Simulation summary

r2SCAN + transition-state theory with a kT/h prefactor gives a twofold-coordinated N with a dangling bond (bonded to two Si) near the Si<sub>3</sub>N<sub>4</sub>/Si(001) interface (1.6 Å into the amorphous Si3N4 from interface 2, total charge -1, reaction: N-H → bare N + H in a nearby bond) (remark: one path at one site in one model; the bonds that change differ from those named; the products have a lower arrangement; not checked against measurements) a log10 of the ZPE-corrected reverse rate constant in s⁻¹ at 125 °C of 9.4 and a log10 of the ZPE-corrected reverse rate constant in s⁻¹ at 400 °C of 11.1.